First-principles data

According to HSE06 hybrid DFT, As substituting for O in cubic perovskite BaMoO3 (Pm-3m) (1 in 24) (remark: doubtful: the cell isn't fully relaxed) has a density of states within about 0.4 eV of the Fermi energy of 0.289 states/eV per atom.

According to r²SCAN+D3(BJ), Si substituting for Ga in rhombohedral Pt3GaO8 (R-3m) (1 in 4) has a density of states within about 0.4 eV of the Fermi energy of 0.528 states/eV per atom.

At the SOGGA11 level, Y substituting for Yb (9-fold site) in orthorhombic Yb5Ag3 (Fmmm) (1 in 20) shows a density of states within about 0.4 eV of the Fermi energy of 0.623 states/eV per atom.

At the r2SCAN meta-GGA level, Ti substituting for La in T′-La2CuO4 (I4/mmm) (1 in 10) shows a density of states within about 0.4 eV of the Fermi energy of 0.094 states/eV per atom.

At the GFN1-xTB (tight binding) level, Si2C (I-4m2) shows a density of states within about 0.4 eV of the Fermi energy of 0.083 states/eV per atom.

According to HSE06 hybrid DFT, a neutral vacant Rh site in hexagonal CaRh3Ga2 (P6/mmm) (36-atom cell) has a density of states within about 0.4 eV of the Fermi energy of 0.392 states/eV per atom.

According to r2SCAN meta-GGA, Cr substituting for vanadium (next to 4 Ti and 4 V) in cubic TiV2Ir (F-43m) (1 in 16) has a density of states within about 0.4 eV of the Fermi energy of 0.763 states/eV per atom.

According to r²SCAN+SOC, a neutral Ru vacancy in MgSc2Ru4Al (P4/mmm) (32-atom cell) has a density of states within about 0.4 eV of the Fermi energy of 0.929 states/eV per atom.